First-principles data

Ta2Ru3 (I4/mmm) was studied in DFT-PBEsol, where its average volume per atom equals 15.4 A^3/atom.

Nb_Ta in copper(II) tantalate (Imm2, no. 44) (on 1 of 8 sublattice sites) was studied in r2SCAN0, where its computed largest E_g near the Fermi energy equals 4.647 eV, its computed E_gap (HOMO-LUMO) equals 4.647 eV, its net spin magnetization integrated over the cell equals 4 μ_B and its largest single-site spin moment (m_max) equals 0.800 μ_B. When undoped CuTa2O6 (phase not stated) is measured, the band gap is 2.4 eV.

ordered PtI0.5BrCl1.5 (Cc, no. 9) was studied in DFT-r2SCAN, where its average distance from I to its 2 nearest neighbors equals 2.773 Å and its average distance from Cl to its 2 nearest neighbors equals 2.533 Å.

Br1 H8 I1 Sb2 (P4mm, no. 99) was studied in LAK (remark: doubtful), where its conduction-band effective mass equals 0.64 mₑ.

Within optB88-vdW, Y_Sc in B1 Ir6 Sc2 (Fm-3m, no. 225) (on 1 of 8 sublattice sites) (remark: doubtful) is found to have an electronic DOS in a window of about ±0.4 eV centered on the Fermi energy of 0.471 states/eV per atom.

the (110) Cu3 Ge2 Sr1 surface (C2/m, no. 12) (3.9 Å thick) was studied in r2SCAN+D3(BJ)-ATM, where its workfunction equals 3.37 eV.

ordered Rb0.5Li0.5HBrCl (C2, no. 5) was studied in AM05, where its enthalpy of formation equals -1.10 eV/atom.

the (100) La1 P1 Sc1 surface (I4/mmm, no. 139) (6.3 Å thick) was studied in DFT-HSE06, where its electronic DOS in a window of about ±0.2 eV centered on the Fermi energy equals 0.684 states/eV per atom.

Within PET-OMat-S+D3(BJ) (machine-learned potential), Cd_Te^0 (next to 1 Cd and 3 Mg) in ordered Mg0.4Cd0.6Se0.6Te0.4 (Cm, no. 8) (pure-element reservoirs, 30-atom supercell) is found to have a formation energy E_f of 3.59 eV.

the (11-20) C2 Se1 Sn1 V4 surface (P-6m2, no. 187) (4.6 Å thick) was studied in DFT-r2SCAN, where its workfunction equals 4.28 eV.

Cr_Fe (next to 4 B, 6 Co, 4 Fe and 1 Ni) in B4 Co4 Fe3 Ni1 (Amm2, no. 38) (on 1 of 9 sublattice sites) was studied in DFT-PBEsol, where its cell parameter a equals 6.957 Å, its unit-cell parameter b equals 4.150 Å, its unit-cell parameter c equals 7.055 Å, its doped-site bond distance d_avg, averaged over the 15 nearest neighbours equals 2.443 Å and its relative change in volume per atom equals 0.049 %.

Within DFT-r2SCAN, SnBiSe3 (P21/m) is found to have a cell parameter a of 6.922 Å, a unit-cell parameter b of 4.064 Å, a unit-cell parameter c of 10.61 Å, a crystal density of 6.368 g cm⁻³, an average nearest-neighbour interatomic distance of 2.811 Å and a lattice angle β of the conventional cell of 99.37 degrees.

Within SevenNet-0 (machine-learned potential), the (110) Al3 Au4 surface (I4/mmm, no. 139) (9.8 Å thick) is found to have a surface energy of 0.35 J/m2.

Cr_Mn in Mn1 Sc2 Si2 Ti1 (P-4m2, no. 115) (on 1 of 4 sublattice sites) was studied in DFT-PBEsol, where its electronic DOS in a window of about ±0.4 eV centered on the Fermi energy equals 0.859 states/eV per atom, its spin polarization near the Fermi level equals -2.77 %, its net spin magnetization integrated over the cell equals 2.454 μ_B and its largest single-site spin moment (m_max) equals 1.316 μ_B.

A neutral Ca vacancy in Ca2MgCu2 (P-3m1) (30-atom cell) was studied in DFT (LDA), where its electronic DOS in a window of about ±0.4 eV centered on the Fermi energy equals 0.646 states/eV per atom.

Within DFT-PBEsol, Sc_Yb (20-fold site) in Al2 Cu1 Yb1 (C2/m, no. 12) (on 1 of 9 sublattice sites) (remark: doubtful: two programs disagree under PBEsol) is found to have an electronic DOS in a window of about ±0.4 eV centered on the Fermi energy of 2.303 states/eV per atom.

Within DFT-r2SCAN, the (100) surface of Ca6ZnGa (I4/mmm) (5.2 Å film) is found to have an average nearest-neighbour interatomic distance of 3.237 Å, a vertical distance between the film's topmost and bottommost nuclei of 2.699 Å and a smallest interatomic separation of 3.056 Å.

Ba_La in ordered LaPt2Ga1.5Al0.5 (P-4m2, no. 115) (on 1 of 8 sublattice sites) was studied in MACE-MPA-0 (machine-learned potential), where its energy of substitution equals 1.23 eV.

Within r2SCAN+rVV10+SOC, a nanosheet of Hf2 S2 Se4 Ti1 is found to have an electron affinity χ of 5.43 eV.

the (0001) In1 Mo3 S3 surface (P63/m, no. 176) (11.1 Å thick) was studied in PET-MAD-S 1.6 (machine-learned potential), where its surface energy equals 1.06 J/m2.

The (100) surface of V7Ru (I4/mmm) (6.3 Å film) was studied in vdW-DF2, where its workfunction equals 4.95 eV.

the (100) Fe2 Ni1 W1 surface (I-4m2, no. 119) (3.6 Å thick) was studied in PBEsol+DMFT, where its computed band gap E_g equals 0.00 eV.

Within HISS, Co2 Ge2 Sm1 (I4/mmm, no. 139) is found to have a computed band gap E_g of 0.00 eV.

C3 Nb2 Si1 V2 (P3m1, no. 156) was studied in HISS, where its electronic DOS in a window of about ±0.4 eV centered on the Fermi energy equals 0.399 states/eV per atom.